Calculated properties

interstitial hydrogen in amorphous indium gallium oxide (In:Ga = 1:1), 180-atom cell, configuration 2 by HISS + transition-state theory with r2SCAN prefactors (remark: a learned potential made the glass; the activation energy is too high, to judge by measurements) -> log₁₀(D₀ / cm² s⁻¹) for charge state +1, 100–400 °C -1.0